Calculated properties

LiMnF4(001) surface (P21/c), 13.1 Å thick | HISS | calculated electronic band gap: 5.4 eV
CsTl4I5 (Immm) | HSE06 | calculated electronic band gap: 3.2 eV